Computed values

formula; space group; case; method; remark; surface formation energy [J/m^2]
Sn2As; P-3m1, #164; (11-20) face; r²SCAN+rVV10; -; 0.60
Hf2SiN4; Fd-3m; (311) surface; r2SCAN; -; 1.51
Cs4Fe3AuAl3H18; P2/m; (010) surface, no spin; r²SCAN+rVV10; -; 0.17
Bi2InRh3; P6_3/mcm, #193; (11-22) face; r²SCAN+rVV10; -; 1.01
vanadium(IV) oxide; C2/m, #12; (001) face; r2SCAN; -; 0.61
AlIn3Au2Pt2Mg4Li4; Cmm2, #35; (112) face; r2SCAN; -; 1.03
VTiO3; R-3, #148; (01-15) face; r²SCAN+U; -; 1.50
AuPbF5; C2/c, #15; (100) face; r²SCAN+rVV10; perhaps lowered by a distortion; 0.24
Bi2Mg2Ba; P-3m1, #164; (01-11) face; r2SCAN; -; 0.36
IrThSb3; Pbcm, #57; (210) face; r2SCAN; -; 0.84
ordered Mg0.5Zn0.5Br2; Cmcm, #63; (201) face; r2SCAN; -; 0.12
TiTa2; P-3m1; (21-30) surface; r²SCAN+rVV10; -; 2.73
InAl2Sb3; P-4m2; (116) surface; r²SCAN+rVV10; -; 0.67
Ti2MgN3; C2/m, #12; (131) face; r2SCAN; -; 1.28
CdI; R-3m, #166; (10-17) face; r2SCAN; -; 0.11
AlYSeS2; Pnma, #62; (120) face; r²SCAN+rVV10; -; 0.79
Bi4KRb3O12; P4/mmm, #123; (101) face; r2SCAN; -; 0.82
TaSn2Pb4AsO13; P2_1, #4; (100) face; r2SCAN; -; 0.81
AlV3Zr2; P6_3/mmc, #194; (0001) face; r2SCAN; -; 2.00
Ga3Co8Mn4Sc; Pm-3m, #221; (110) face; r2SCAN; -; 1.95
Ga2In4Sr3As6; P6_3mc, #186; (20-21) face; r2SCAN; may be polar; 0.70
stannite CdCu2SiTe4; I-42m, #121; (103) face; r2SCAN; -; 0.41
ZnCd2MgO4; Imma, #74; (001) face; r2SCAN; -; 0.79
BeSiO3; Ibam, #72; (121) face; r2SCAN; -; 1.59
As10S12O12; R-3m, #166; (11-20) face; r²SCAN+rVV10; -; 0.10
SnRuMn; P4/nmm, #129; (001) face; r2SCAN; -; 0.54
PbSn2Po3; I4/mmm; (001) surface; r²SCAN+rVV10; -; 0.33
GeAs2; P-421m; (001) surface; r2SCAN; -; 0.08
Cu6NaKS4; Cm, #8; (001) face; r²SCAN+rVV10; -; 0.46
NdPdSb2; P4/nmm; (001) surface; r2SCAN; -; 0.80
AlBeKAsP; Imm2, #44; (100) face; r²SCAN+rVV10; -; 0.83
Mg3PbO; Pm-3m; (221) surface; r²SCAN+rVV10; -; 0.93